Computed values

Within r²SCAN, Cr2CoGa [Immm] is found to have a heat of formation of -0.06 eV per atom. orthorhombic Th<sub>8</sub>PaNi<sub>18</sub>Ir<sub>27</sub> [Amm2, orthorhombic] was studied in r²SCAN, where its heat of formation equals -0.56 eV per atom.